{"compound": "amorphous In-Ga-Zn oxide (In:Ga:Zn = 2:1:1)", "system": "O atom (bonded to 3 In and 1 Ga at 1.89 to 2.48 Å), defect-free, quenched sample 8", "method": "LAK on r2SCAN geometries", "remark": "such values missed their lab check; a learned potential made the glass", "C_Q (e²qQ/h) of ¹⁷O [MHz]": -3.59}
{"compound": "amorphous In-Ga-Zn oxide (In:Ga:Zn = 1:4:1)", "system": "O atom (bonded to 1 In and 2 Ga; to 2 In and 2 Ga without the defect; 3.82 Å from the defect) at interstitial H (charge -1; as a hydroxyl; nearest metals Ga at 2.3 Å, Ga at 2.5 Å, Ga at 2.5 Å, Ga at 2.6 Å and Ga at 2.7 Å)", "method": "r2SCAN meta-GGA", "remark": "such values missed their lab check; a learned potential made the glass; it may ionize in a larger cell; metals trap two of the electrons, and in HSE06 such forms are almost never as stable as charge +1", "C_Q (e²qQ/h) of ¹⁷O [MHz]": 5.13, "electric-field-gradient (EFG) asymmetry η": 0.57}
{"compound": "amorphous multicomponent oxide with In, Ga and Zn cations in a mole ratio of 4:1:1", "system": "O atom (bonded to 2 In and 1 Ga; 3.52 Å from the defect) at interstitial H (charge -1; as H on metal; nearest metals In at 1.8 Å, Zn at 2.0 Å, In at 2.6 Å, Ga at 3.0 Å and Ga at 3.2 Å)", "method": "LAK on r2SCAN geometries", "remark": "such values missed their lab check; a learned potential made the glass; usually not the lowest form at this charge", "C_Q (e²qQ/h) of ¹⁷O [MHz]": 5.10}
{"compound": "amorphous indium-gallium oxide (1:1 In:Ga)", "system": "O atom (bonded to 2 In and 1 Ga; 3.53 Å from the defect) at interstitial H (charge -1; as a hydroxyl; nearest metals In at 2.5 Å, In at 2.5 Å, In at 2.6 Å, In at 2.8 Å and Ga at 3.0 Å)", "method": "r2SCAN meta-GGA", "remark": "such values missed their lab check; a learned potential made the glass; metals trap two of the electrons, and in HSE06 such forms are almost never as stable as charge +1; includes a lasting rearrangement of the glass", "C_Q (e²qQ/h) of ¹⁷O [MHz]": 5.77, "electric-field-gradient (EFG) asymmetry η": 0.27}
{"compound": "amorphous In-Ga-Zn oxide (In:Ga:Zn = 1:3:6)", "system": "O atom (bonded to 1 In and 3 Zn; 3.79 Å from the defect) at interstitial H (charge -1; as H on metal; nearest metals Zn at 1.6 Å, Zn at 1.8 Å, Zn at 2.6 Å, Ga at 2.9 Å and Ga at 3.4 Å)", "method": "LAK on r2SCAN geometries", "remark": "such values missed their lab check; a learned potential made the glass; usually not the lowest form at this charge; includes a lasting rearrangement of the glass", "C_Q (e²qQ/h) of ¹⁷O [MHz]": -2.70}
{"compound": "amorphous gallium-zinc oxide (1:1 Ga:Zn)", "system": "O atom (bonded to 3 Ga; 2.93 Å from the defect) at an O vacancy holding two H (charge 0; as two H on metals; the missing O was bonded to 2 Ga and 1 Zn; nearest metals Ga at 1.7 Å, Ga at 2.9 Å, Ga at 3.1 Å, Zn at 3.6 Å and Ga at 3.7 Å)", "method": "LAK on r2SCAN geometries", "remark": "such values missed their lab check; a learned potential made the glass; includes a lasting rearrangement of the glass", "C_Q (e²qQ/h) of ¹⁷O [MHz]": 4.43}
{"compound": "amorphous indium-zinc oxide (5:1 In:Zn)", "system": "O atom (bonded to 4 In at 2.10 to 2.34 Å), no defects, quench #6", "method": "r2SCAN with semicore states", "remark": "such values missed their lab check; a learned potential made the glass", "C_Q (e²qQ/h) of ¹⁷O [MHz]": -2.09}
{"compound": "amorphous Ga2O3", "system": "O atom (bonded to 3 Ga at 1.84 to 2.00 Å) (the higher in coupling of 2 such), defect-free, quenched sample 8", "method": "r2SCAN with semicore states", "remark": "such values missed their lab check; a learned potential made the glass; the sign means little, as η is near 1", "C_Q (e²qQ/h) of ¹⁷O [MHz]": 5.79}
{"compound": "amorphous multicomponent oxide with In, Ga and Zn cations in a mole ratio of 10:1:1", "system": "O atom (bonded to 2 In and 1 Zn; to 3 In and 1 Zn without the defect; 3.06 Å from the defect) at an O vacancy with one H 2.5 Å away (charge -1; as H on metal; the missing O was bonded to 3 In and 1 Ga; the metals nearest to the vacant site are Ga at 1.6 Å, In at 2.1 Å, In at 2.2 Å, In at 2.4 Å and In at 3.6 Å)", "method": "LAK on r2SCAN geometries", "remark": "such values missed their lab check; a learned potential made the glass; the structure isn't a minimum in HSE06; metals trap two of the electrons, and in HSE06 such forms are almost never as stable as charge +1", "C_Q (e²qQ/h) of ¹⁷O [MHz]": 1.32}
{"compound": "amorphous In-Ga oxide (In:Ga = 1:5)", "system": "O atom (bonded to 3 Ga; 2.70 Å from the defect) at an O vacancy holding one H (charge +1; as H on metal; the missing O was bonded to 3 Ga; nearest metals Ga at 1.8 Å, Ga at 1.9 Å, Ga at 2.2 Å, Ga at 3.6 Å and Ga at 3.8 Å)", "method": "LAK on r2SCAN geometries", "remark": "such values missed their lab check; a learned potential made the glass", "C_Q (e²qQ/h) of ¹⁷O [MHz]": 5.74}
{"compound": "amorphous In-Ga-Zn oxide (In:Ga:Zn = 1:1:4)", "system": "O atom (bonded to 1 In and 3 Zn at 1.93 to 2.12 Å), defect-free, quenched sample 5", "method": "r2SCAN with semicore states", "remark": "such values missed their lab check; a learned potential made the glass", "C_Q (e²qQ/h) of ¹⁷O [MHz]": 3.43}
{"compound": "amorphous gallium-zinc oxide (2:1 Ga:Zn)", "system": "O atom (bonded to 2 Ga and 1 Zn; 3.24 Å from the defect) at an O vacancy (charge +2; the missing O was bonded to 2 Ga and 1 Zn; nearest metals Ga at 1.9 Å, Ga at 2.2 Å, Zn at 2.5 Å, Ga at 3.4 Å and Ga at 3.5 Å)", "method": "HSE06 on r2SCAN geometries", "remark": "such values missed their lab check; a learned potential made the glass", "C_Q (e²qQ/h) of ¹⁷O [MHz]": 5.19}
{"compound": "amorphous multicomponent oxide with In, Ga and Zn cations in a mole ratio of 1:2:1", "system": "O atom (bonded to 3 In and 1 Zn at 1.96 to 2.39 Å), no defects, quench #8", "method": "LAK on r2SCAN geometries", "remark": "such values missed their lab check; a learned potential made the glass; the sign means little, as η is near 1", "C_Q (e²qQ/h) of ¹⁷O [MHz]": -2.07}
{"compound": "amorphous multicomponent oxide with In, Ga and Zn cations in a mole ratio of 3:2:1", "system": "O atom (bonded to 2 Ga and 1 Zn; 3.91 Å from the defect) at interstitial H (charge -1; as H on metal; nearest metals Zn at 1.6 Å, In at 1.9 Å, In at 2.8 Å, Ga at 3.1 Å and In at 3.4 Å)", "method": "HSE06 on r2SCAN geometries", "remark": "such values missed their lab check; a learned potential made the glass; usually not the lowest form at this charge; includes a lasting rearrangement of the glass; the sign means little, as η is near 1", "C_Q (e²qQ/h) of ¹⁷O [MHz]": 4.97}
{"compound": "amorphous gallium-zinc oxide (1:5 Ga:Zn)", "system": "O atom (bonded to 1 Ga and 2 Zn at 1.83 to 1.96 Å), no defects, quench #4", "method": "LAK on r2SCAN geometries", "remark": "such values missed their lab check; a learned potential made the glass", "C_Q (e²qQ/h) of ¹⁷O [MHz]": 4.45}
{"compound": "amorphous indium-gallium oxide (2:1 In:Ga)", "system": "O atom (bonded to 4 In; 3.28 Å from the defect) at an O vacancy with one H 4.3 Å away (charge -1; as H on metal; the missing O was bonded to 2 In and 1 Ga; the metals nearest to the vacant site are In at 1.8 Å, In at 2.0 Å, In at 2.2 Å, In at 2.3 Å and In at 3.8 Å)", "method": "r2SCAN meta-GGA", "remark": "such values missed their lab check; a learned potential made the glass; it may ionize in a larger cell; metals trap two of the electrons, and in HSE06 such forms are almost never as stable as charge +1; the sign means little, as η is near 1", "C_Q (e²qQ/h) of ¹⁷O [MHz]": 2.77, "electric-field-gradient (EFG) asymmetry η": 0.90}
{"compound": "amorphous multicomponent oxide with In, Ga and Zn cations in a mole ratio of 2:1:3", "system": "O atom (bonded to 2 In and 2 Zn; 3.35 Å from the defect) at an O vacancy holding one H (charge +1; as H on metal; the missing O was bonded to 3 In; nearest metals In at 2.1 Å, In at 2.2 Å, In at 2.6 Å, Ga at 2.7 Å and Ga at 3.2 Å)", "method": "HSE06 on r2SCAN geometries", "remark": "such values missed their lab check; a learned potential made the glass", "C_Q (e²qQ/h) of ¹⁷O [MHz]": -1.80}
{"compound": "amorphous Ga-Zn oxide (Ga:Zn = 5:1)", "system": "O atom (bonded to 3 Ga; 1.69 Å from the defect) at an O vacancy with one H 4.0 Å away (charge +1; as H on metal; the missing O was bonded to 3 Ga; the metals nearest to the vacant site are Ga at 1.7 Å, Ga at 2.1 Å, Ga at 2.4 Å, Ga at 3.0 Å and Ga at 3.4 Å)", "method": "HSE06 on r2SCAN geometries", "remark": "such values missed their lab check; a learned potential made the glass; includes a lasting rearrangement of the glass", "C_Q (e²qQ/h) of ¹⁷O [MHz]": 6.92}
{"compound": "amorphous multicomponent oxide with In, Ga and Zn cations in a mole ratio of 2:3:1", "system": "O atom (bonded to 2 In and 2 Ga; 3.51 Å from the defect) at interstitial H (charge +1; as a hydroxyl; nearest metals Ga at 2.5 Å, Ga at 2.6 Å, Ga at 2.6 Å, Zn at 2.7 Å and In at 2.8 Å)", "method": "LAK on r2SCAN geometries", "remark": "such values missed their lab check; a learned potential made the glass", "C_Q (e²qQ/h) of ¹⁷O [MHz]": -2.04}
{"compound": "amorphous multicomponent oxide with In, Ga and Zn cations in a mole ratio of 1:1:2", "system": "O atom (bonded to 1 Ga and 3 Zn; 3.55 Å from the defect) at two interstitial H from a split H2 (charge 0; as one H on metal and a hydroxyl; the metals nearest to either H are Zn at 1.6 Å, Zn at 2.5 Å, In at 2.6 Å, In at 2.6 Å and In at 2.8 Å)", "method": "r2SCAN meta-GGA", "remark": "such values missed their lab check; a learned potential made the glass; the sign means little, as η is near 1", "C_Q (e²qQ/h) of ¹⁷O [MHz]": 1.13, "electric-field-gradient (EFG) asymmetry η": 0.97}
{"compound": "amorphous indium-gallium oxide (1:2 In:Ga)", "system": "O atom (bonded to 3 Ga; 2.82 Å from the defect) at an O vacancy with one H 4.3 Å away (charge +1; as H on metal; the missing O was bonded to 1 In and 2 Ga; the metals nearest to the vacant site are Ga at 1.9 Å, In at 2.0 Å, Ga at 2.3 Å, In at 2.9 Å and Ga at 3.5 Å)", "method": "HSE06 on r2SCAN geometries", "remark": "such values missed their lab check; a learned potential made the glass", "C_Q (e²qQ/h) of ¹⁷O [MHz]": 6.72}
{"compound": "amorphous indium-zinc oxide (1:5 In:Zn)", "system": "O atom (bonded to 4 Zn; 2.60 Å from the defect) at interstitial H (charge -1; as H on metal; nearest metals Zn at 1.7 Å, In at 1.9 Å, Zn at 2.7 Å, Zn at 2.8 Å and Zn at 3.0 Å)", "method": "LAK on r2SCAN geometries", "remark": "such values missed their lab check; a learned potential made the glass; usually not the lowest form at this charge; includes a lasting rearrangement of the glass", "C_Q (e²qQ/h) of ¹⁷O [MHz]": -2.65}
{"compound": "amorphous gallium-zinc oxide (1:2 Ga:Zn)", "system": "O atom (bonded to 2 Ga and 2 Zn; 3.69 Å from the defect) at an O vacancy holding one H (charge -1; as H on metal; the missing O was bonded to 1 Ga and 2 Zn; nearest metals Zn at 1.4 Å, Ga at 1.6 Å, Zn at 2.3 Å, Zn at 3.2 Å and Zn at 3.3 Å)", "method": "HSE06 on r2SCAN geometries", "remark": "such values missed their lab check; a learned potential made the glass; metals trap two of the electrons, and in HSE06 such forms are almost never as stable as charge +1", "C_Q (e²qQ/h) of ¹⁷O [MHz]": 2.32}
{"compound": "amorphous In-Ga-Zn oxide (In:Ga:Zn = 3:1:1)", "system": "O atom (bonded to 2 In and 2 Zn; to 1 In and 2 Zn without the defect; 2.71 Å from the defect) at an O vacancy holding one H (charge -1; as H on metal; the missing O was bonded to 2 In and 2 Zn; nearest metals Zn at 1.8 Å, Zn at 1.9 Å, In at 2.1 Å, In at 2.6 Å and Zn at 3.7 Å)", "method": "LAK on r2SCAN geometries", "remark": "such values missed their lab check; a learned potential made the glass; it may ionize in a larger cell; metals trap two of the electrons, and in HSE06 such forms are almost never as stable as charge +1", "C_Q (e²qQ/h) of ¹⁷O [MHz]": 4.37}
{"compound": "amorphous indium-zinc oxide (1:2 In:Zn)", "system": "O atom (bonded to 1 In and 3 Zn at 2.05 to 2.16 Å), no defects, quench #6", "method": "r2SCAN with semicore states", "remark": "such values missed their lab check; a learned potential made the glass", "C_Q (e²qQ/h) of ¹⁷O [MHz]": 5.71}
{"compound": "a-InGaZnO4 (low density, 5.24 g/cc)", "system": "O atom (bonded to 2 Ga and 1 Zn; 2.79 Å from the defect) at an O vacancy with one H 2.5 Å away (charge -1; as H on metal; the missing O was bonded to 1 In and 2 Zn; the metals nearest to the vacant site are Zn at 1.2 Å, In at 1.9 Å, Zn at 2.8 Å, Ga at 3.1 Å and Ga at 3.4 Å)", "method": "LAK on r2SCAN geometries", "remark": "such values missed their lab check; a learned potential made the glass; metals trap two of the electrons, and in HSE06 such forms are almost never as stable as charge +1; the sign means little, as η is near 1", "C_Q (e²qQ/h) of ¹⁷O [MHz]": 3.46}
{"compound": "amorphous indium-gallium oxide (3:1 In:Ga)", "system": "O atom (bonded to 4 In; 2.63 Å from the defect) at an O vacancy (charge +2; the missing O was bonded to 3 In and 1 Ga; nearest metals In at 2.2 Å, Ga at 2.2 Å, In at 2.3 Å, In at 2.5 Å and In at 3.3 Å)", "method": "LAK on r2SCAN geometries", "remark": "such values missed their lab check; a learned potential made the glass; the structure isn't a minimum in HSE06", "C_Q (e²qQ/h) of ¹⁷O [MHz]": 2.17}
{"compound": "amorphous multicomponent oxide with In, Ga and Zn cations in a mole ratio of 5:1:3", "system": "O atom (bonded to 1 Ga and 2 Zn; 2.95 Å from the defect) at an O vacancy holding two H (charge +2; as one H on metal and a hydroxyl; the missing O was bonded to 2 In, 1 Ga and 1 Zn; nearest metals In at 2.2 Å, Zn at 2.2 Å, In at 2.3 Å, Ga at 2.3 Å and In at 3.4 Å)", "method": "HSE06 on r2SCAN geometries", "remark": "such values missed their lab check; a learned potential made the glass", "C_Q (e²qQ/h) of ¹⁷O [MHz]": 4.39}
{"compound": "amorphous multicomponent oxide with In, Ga and Zn cations in a mole ratio of 2:1:2", "system": "O atom (bonded to 1 In, 2 Ga and 1 Zn; 2.91 Å from the defect) at an O vacancy with one H 3.5 Å away (charge -1; as H on metal; the missing O was bonded to 1 In, 1 Ga and 1 Zn; the metals nearest to the vacant site are Zn at 1.7 Å, In at 1.9 Å, In at 2.4 Å, Zn at 3.3 Å and In at 3.4 Å)", "method": "LAK on r2SCAN geometries", "remark": "such values missed their lab check; a learned potential made the glass; it may ionize in a larger cell; metals trap two of the electrons, and in HSE06 such forms are almost never as stable as charge +1", "C_Q (e²qQ/h) of ¹⁷O [MHz]": 1.54}
{"compound": "amorphous indium-zinc oxide (2:1 In:Zn)", "system": "O atom (bonded to 4 Zn; 3.10 Å from the defect) at two interstitial H from a split H2 (charge 0; as one H on metal and a hydroxyl; the metals nearest to either H are Zn at 1.6 Å, Zn at 1.7 Å, In at 2.6 Å, Zn at 2.6 Å and In at 2.6 Å)", "method": "LAK on r2SCAN geometries", "remark": "such values missed their lab check; a learned potential made the glass", "C_Q (e²qQ/h) of ¹⁷O [MHz]": 2.36}
{"compound": "amorphous multicomponent oxide with In, Ga and Zn cations in a mole ratio of 5:1:6", "system": "O atom (bonded to 1 In and 3 Zn; 3.20 Å from the defect) at interstitial H (charge +1; as a hydroxyl; nearest metals Zn at 2.4 Å, In at 2.5 Å, In at 2.6 Å, In at 2.7 Å and In at 3.0 Å)", "method": "LAK on r2SCAN geometries", "remark": "such values missed their lab check; a learned potential made the glass; the structure isn't a minimum in HSE06; the sign means little, as η is near 1", "C_Q (e²qQ/h) of ¹⁷O [MHz]": 1.76}
{"compound": "glassy In2O3", "system": "O atom (bonded to 3 In at 2.03 to 2.09 Å), no defects, quench #6", "method": "LAK on r2SCAN geometries", "remark": "such values missed their lab check; a learned potential made the glass", "C_Q (e²qQ/h) of ¹⁷O [MHz]": 4.57}